DFT results

compound  space group  theory  ΔH_f [eV per atom]
MnFeAlGaF10  No. 8  GGA-PBEsol  -2.8